DFT results

orthorhombic Tl2PdSe2 [Immm] was studied in AM05, where its D(E) averaged from about 0.2 eV below to about 0.2 eV above EF equals 0.161 states/eV per atom.
Within PBEsol, tetragonal Sr2AlNbO6 (strontium aluminum niobate) [P4/mmm] (ordering with P4/mmm symmetry, 33% of pairs unlike) is found to have an atomic volume of 12.0 Å³ per atom.
Within r2SCAN+D3(BJ), tetragonal VAsO5 (vanadium(V) oxide arsenate) [P4/nmm] (using the VPO5 cell parameters) is found to have a mh* (harmonic average over directions) of 1.607 mₑ and an optical transition energy (median) of 6.662 eV.
RbNaRhF6 [P312] was studied in PBEsol, where its D_calc equals 3.297 g/cm3, its nearest-neighbor distance averaged over all atoms equals 2.060 Å, its a-axis lattice constant equals 5.697 Å, its c equals 5.828 Å and its ⟨d⟩ from the Rh site to its 6 NNs equals 1.918 Å.
monoclinic Bi3RuMn2O9 [C2/m] was studied in PBEsol, where its theoretical Eg equals 0.00 eV.
monoclinic PbSeS [P2/m] was studied in HSE06, where its theoretical lowest direct band-gap energy E_dir equals 1.245 eV.
Within PET-OMAD-S (machine-learned potential), trigonal NbMoCdC [P-3m1] is found to have an E_form of -0.19 eV per atom.
Within r2SCAN, monoclinic ordered Cu2Zn0.5Hg0.5SnSe3Te [Cm] (under uniaxial strain of +3% in the [010] direction, other dimensions fixed) is found to have a theoretical Eg of 0.00 eV.
Sc2Ti2PSb [I4mm] was studied in SevenNet-l3i5 (machine-learned potential), where its C44 equals 38.86 GPa, its νH equals 0.296, its longitudinal sound velocity vl (polycrystalline) equals 5.405 km s⁻¹, its transverse elastic wave velocity in the polycrystal equals 2.908 km s⁻¹ and its Debye temperature from elastic constants equals 361.1 K.
Within r2SCAN+D3(BJ), rhombohedral Bi2SbGaSe6 [R3m] is found to have an E_form of -0.39 eV per atom.
Within r2SCAN, tetragonal ReCoIn [I4mm] (using the MnCoIn cell parameters) is found to have a D(E) averaged from about 0.2 eV below to about 0.2 eV above EF of 1.137 states/eV per atom and an average vF of 2.465 10⁵ m/s.
trigonal Mg4Cd2STe5 [P3m1] was studied in r2SCAN, where its atomic volume equals 25.5 Å³ per atom.